Computed values

Calculations on trigonal Ga2InBi3 [P-3m1, trigonal] with PET-OMat-S (machine-learned potential) yield a G_VRH of 8.20 GPa, a Hill-averaged Young's modulus of 23.09 GPa, an elastic tensor component C11 of 51.47 GPa, an elastic tensor component C12 of 42.74 GPa, an elastic tensor component C13 of 25.20 GPa and an elastic tensor component C33 of 85.28 GPa. Calculations on trigonal GeSi2C2Sn [P3m1, trigonal] with GGA-PBEsol yield a lowest q = 0 optical phonon frequency ν_opt (minus sign if imaginary) of 49.33 1/cm. With PET-OMAD-S (machine-learned potential), we obtain for trigonal Ga5AlAs6 [P3m1, trigonal] (-2.4% biaxial strain in the (0001) plane) an atomic volume of 21.9 A^3/atom. With GGA-PBE, we obtain for orthorhombic HfSnO4 [Cmmm, orthorhombic] (+3% uniaxial strain along [100]) a lowest q = 0 optical phonon frequency ν_opt (minus sign if imaginary) of 113.0 1/cm and an average high-frequency dielectric constant of 4.569. With GGA-PBE, we obtain for MgRu6As2P2 [Amm2] (+1% biaxial strain in the (001) plane) a unit cell dimension a of 3.672 Å, a cell parameter along the b axis of 7.133 Å, a c-axis length of 12.34 Å, a theoretical density of 8.657 g/cm³, an avg. NN distance r_NN of 2.444 Å and a shortest Mg–neighbor distance in the first coordination shell of 2.829 Å. Calculations on tetragonal AgCuSn [I4/mmm, tetragonal] with PET-OMat-S (machine-learned potential) yield a formation energy per atom of 0.02 eV atom⁻¹. With optB86b-vdW, we obtain for tetragonal technetium dioxide (TcO2) [I4_1/amd, tetragonal] a formation energy per atom of -1.35 eV atom⁻¹. Measurements on TcO2 (P21/c) find a formation enthalpy of -103.7 kcal/mol (298 K). With GGA-PBEsol, we obtain for tetragonal Ca2TiZrO6 [P4/mmm, tetragonal] (remark: doubtful) a reciprocal of the direction-averaged inverse hole effective mass of 1.281 m₀.